Computed values

clean Ru(0001), one impact of a neutral 5 eV Cl atom, incident along the normal, on a line that passes 0.77 Å from Ru at the top and 1.30 Å from Ru 2.0 Å below the top, slab at 0 K
functional: r²SCAN molecular dynamics
remark: not checked against measurements; one trajectory, not a mean
relaxed depth of the Cl that stays (below the host's highest atom, negative above it): -2.0 Å
number of the slab's bonds left broken (between the atoms that remain, after relaxing): 0.00

monolayer of MoS2, one impact of a neutral 25 eV Cl atom, incident along the normal, on a line that passes 1.44 Å from S at the top and 1.89 Å from S at the top, slab at 0 K
functional: r²SCAN molecular dynamics
remark: not checked against measurements; a longer run might end differently; one trajectory, not a mean
relaxed depth of the Cl that stays (below the host's highest atom, negative above it): -2.4 Å
number of the slab's bonds left broken (between the atoms that remain, after relaxing): 0.00